{"compound": "LaNiIn2", "space_group": "Cmmm", "system": "+0.75% shear strain between [001] and [100]", "method": "DFT (PBEsol)", "electronic DOS in a window of about ±0.2 eV centered on the Fermi energy [states/eV per atom]": 0.710, "strain-induced change in total energy [meV/atom]": 0.123, "shear stress component [GPa]": 0.221}
{"compound": "lithium indium diselenide", "space_group": "P4/mmm", "method": "DFT (PBEsol)", "electronic DOS in a window of about ±0.2 eV centered on the Fermi energy [states/eV per atom]": 0.519, "Fermi-surface average of v_F [10⁵ m/s]": 2.868}
{"compound": "CuFeSe2", "space_group": "R-3m", "system": "started as C2/m", "method": "r2SCAN meta-GGA", "electronic DOS in a window of about ±0.2 eV centered on the Fermi energy [states/eV per atom]": 0.537, "Fermi-surface average of v_F [10⁵ m/s]": 4.378, "DOS spin polarization near E_F [%]": -17.12, "highest spin magnetic moment among all atomic sites [μ_B]": 3.060}
{"compound": "LiAuSn2", "space_group": "P-3m1", "system": "-1.5% uniaxial strain along [0001], other dimensions held", "method": "r2SCAN meta-GGA", "electronic DOS in a window of about ±0.2 eV centered on the Fermi energy [states/eV per atom]": 0.333, "Fermi-surface average of v_F [10⁵ m/s]": 10.21}
{"compound": "La2FeAlO6", "space_group": "P4/mmm", "method": "RPBE", "electronic DOS in a window of about ±0.2 eV centered on the Fermi energy [states/eV per atom]": 0.262, "DOS spin polarization near E_F [%]": -58.65, "highest spin magnetic moment among all atomic sites [μ_B]": 2.230}
{"compound": "copper(II) selenide", "space_group": "Pmmn", "system": "on the lattice of CuTe", "method": "r2SCAN+rVV10", "electronic DOS in a window of about ±0.2 eV centered on the Fermi energy [states/eV per atom]": 0.632, "Fermi-surface average of v_F [10⁵ m/s]": 4.295}
{"compound": "B2 LaHg", "method": "DFT (PBEsol)", "electronic DOS in a window of about ±0.2 eV centered on the Fermi energy [states/eV per atom]": 1.355, "Fermi-surface average of v_F [10⁵ m/s]": 3.554, "T_m [K]": 1449, "experimental value": "melting point 1100 °C (congruent)"}
{"compound": "Pb2SnNbO6", "space_group": "P4/mmm", "system": "at 15 GPa", "method": "AM05", "electronic DOS in a window of about ±0.2 eV centered on the Fermi energy [states/eV per atom]": 0.374}